{"compound": "(101)-oriented alpha-cristobalite SiO2 with 4.9 Q3 Si-OH surface sites per nm²", "system": "band of the O-H stretch of weakly hydrogen-bonded OH bonded to Si (one mode per cell) at the reacting site before the step O-Ru(C5H5)* + H2O + H2O → O-Ru(OH)* + CpH + H2O (earlier: RuCp2 binds at O-H and loses Cp as CpH), 1.6 nm² supercell", "method": "r²SCAN+rVV10", "remark": "such values missed their lab check in r2SCAN+rVV10; rough for a hydrogen-bonded group", "Morse-corrected vibrational frequency [1/cm]": 3484}
{"compound": "reactant complex of the gas-phase protolysis Rh(CH2CHCHCH2)Cp + CH3C(O)OH → Rh(CH2CHCHCH2)(CH3C(O)O) + CpH", "system": "total electron spin 0", "method": "PW6B95-D3(BJ)//ωB97X-D3(BJ)", "remark": "not checked against measurements", "enthalpy relative to the separated reactants at 298 K [kJ/mol]": -31.6}
{"compound": "the gas-phase dissociative ionization e⁻ + ScCp2(SiH3) → ScCp2 + SiH3⁺ + 2 e⁻", "method": "r²SCAN-D4//ωB97X-D3(BJ)", "remark": "not checked against measurements", "0 K thermochemical threshold energy [eV]": 10.68}
{"compound": "CH4 adsorbed on Si-terminated NbSi2(10-12) precovered with 3.9 Cl per nm²", "system": "1.53 nm² cell", "method": "r²SCAN+rVV10//rev-vdW-DF2", "remark": "the same calculation in rev-vdW-DF2 missed its lab check on clean surfaces", "adsorption energy ΔE_ads (exothermic negative) [eV]": -0.16, "ΔΔE_ads vs. clean surface (positive = weaker binding) [eV]": -0.02}
{"compound": "HF2⁻-mediated Mo–O bond scission in the MoO3 model cluster MoO2(OH)-OMoO2OH in water", "system": "1 more explicit water molecule(s), etchant 1 M, mechanism in which the metal first takes up the new group", "method": "r²SCAN-D4/SMD//B3LYP-D4", "remark": "this method missed its lab check; includes the metal's uptake of water; the metal may hold too few waters; with so few waters the separated reactants lie too high, so the etchant seems too reactive; forms with a further bridge, which can be much lower, were left out", "relative Gibbs energy of the post-reaction complex (25 °C, separated reactants as zero) [kJ/mol]": -50.2}
{"compound": "β-Ga2O3", "space_group": "C2/m", "system": "Li on Ga's site next to Sn on Ga's site, charge 0, spin 1/2, on the Ga site with 6 O at a mean 2.00 Å and the Ga site with 6 O at a mean 2.00 Å, about C1 symmetry, nucleus: Li with 6 O at 1.97 to 2.16 Å, part of the defect, 2.15 Å from the atom with the most spin", "method": "PBEsol on HSE06 geometries", "a_iso(⁷Li) [MHz]": -1.34, "axial component b of the ⁷Li hyperfine tensor (A∥ = A_iso + 2b) [MHz]": 1.40, "⁷Li quadrupole coupling constant (QCC) [MHz]": -0.07, "spin density integrated over the atom's Voronoi cell [electrons]": -0.002}
{"compound": "aqueous [Cr(C6H6O7)(H2O)4]⁺", "system": "octahedral, quartet, ligand bound by 1 alcohol O and 1 carboxyl O, protonated at carboxyl O ×2; ligand, in any protonation state: citrate", "method": "ωB97M-V/SMD//B3LYP-D4 with no outer waters", "Wiberg bond index (WBI) of the Cr–O(alcohol) bond to the ligand": 0.64, "WBI of the Cr–O bond to the ligand's carboxyl group": 0.47, "minimum chromium–water Wiberg bond index": 0.25, "max. WBI(Cr–OH2)": 0.33}
{"compound": "amorphous In-Zn oxide (In:Zn = 1:5)", "system": "Zn atom (bonded to 4 O; 3.27 Å from the defect) at an O vacancy holding two H (charge 0; as two H on metals; the missing O was bonded to 2 In and 2 Zn; nearest metals Zn at 2.1 Å, Zn at 2.1 Å, In at 2.2 Å, In at 2.8 Å and Zn at 3.2 Å)", "method": "DFT (r2SCAN)", "remark": "such values missed their lab check; a learned potential made the glass", "QCC C_Q for Zn-67 [MHz]": 19.3, "EFG asymmetry parameter η": 0.81}
{"compound": "interstitial H in amorphous Sn-Zn oxide (Sn:Zn = 1:1)", "system": "155-atom sample no. 6", "method": "HSE06 (relaxed in HSE06)", "remark": "a learned potential made the glass; the activation energy is too high, to judge by measurements on In-Ga-Zn oxides", "percolation barrier for migration, referenced to the deepest site, charge +1 [eV]": 1.23}
{"compound": "hydroxylated α-Al2O3(0001) with a bridging OH density of 15.3 nm⁻²", "system": "band of the bend of OH bonded to two Al and Hf (the higher in wavenumber of 2 such; 2 modes per cell) at the reacting site after the step O-H* + HfBr4 → O-HfBr3* + HBr, 1.4 nm² supercell", "method": "DFT-PBEsol", "remark": "not checked against measurements; the product may have lower forms", "I_IR per cell (E ⊥ surface) [km/mol]": 110}
{"compound": "the gas-phase dissociative ionization e⁻ + SiCl2(NEt2) → SiCl(NEt2)⁺ + Cl + 2 e⁻", "method": "CCSD(T)//ωB97X-D3(BJ)", "remark": "not checked against measurements", "0 K thermochemical threshold energy [eV]": 11.01}
{"compound": "Re", "space_group": "P63/mmc", "system": "Zr migration by the vacancy mechanism, on Re's site, paired with a vacancy of Re", "method": "DFT (r2SCAN)", "Q_Bader(Zr), lowest-energy state [e]": 1.36, "magnetic moment of Zr in the lowest-energy state [Bohr magnetons]": 0, "relaxation volume in the lowest-energy state [Å3]": 1.0, "minimum Zr-Re distance in the ground state [Å]": 2.60}
{"compound": "the transition state of the gas-phase insertion GeH4 + SiHCl → GeH3SiH2Cl", "system": "singlet path", "method": "ωB97X-D3(BJ)", "r_Ge–H (breaking bond) [Å]": 1.81, "Mayer bond order of the scissile germanium–hydrogen bond": 0.35, "length of the forming Ge–Si bond [Å]": 2.46, "Mayer bond index for the forming Ge-Si bond": 0.70, "length of the forming Si–H bond [Å]": 1.68, "Mayer bond index for the forming Si-H bond": 0.57}
{"compound": "V_O near the HfO2/GaAs(001) interface (Ga-terminated GaAs)", "system": "0.1 Å into the GaAs from interface 1, the upper cation-terminated (001) face of GaAs against HfO2, total charge 0, reaction: the O vacancy + H2 → 2 H on its cations", "method": "r²SCAN + harmonic transition-state theory", "remark": "one path at one site in one model; the products have a lower arrangement; only H's modes are counted; no tunnelling; not checked against measurements", "reverse H/D kinetic isotope effect at 125 °C": 1.7, "reverse H/D kinetic isotope effect at 400 °C": 1.5}
{"compound": "GaN (wurtzite), Zn content 8.33% and Si content 8.33% of cation sites", "system": "(0001) film, ε_xx = ε_yy = +2%, single SQS cell (Ga40Zn4Si4N48), lowest unconstrained switching pathway found, 48 f.u. switched", "method": "HSE06 on r²SCAN+rVV10 geometries", "calculated electronic band gap (at the transition state) [eV]": 2.73}
{"compound": "Pd adsorbed on free-standing monolayer 1T-ZrSe2", "method": "r²SCAN+rVV10", "remark": "depends on the cell's size; the carrier is lower when delocalised; one charge is never the lowest in HSE06 (negative U); such values missed their lab check", "(+/0) charge transition level above the VBM [eV]": -0.54, "(+/0) charge transition level below the CBM [eV]": 1.38, "defect level ε(+1/0) with respect to the vacuum level [eV]": -6.53}